Within r2SCAN, Rh1 Sb2 Ti5 (I4/mcm, tetragonal) is found to have a maximum integrated spin magnetization within an atomic sphere of 0.48 Bohr magnetons.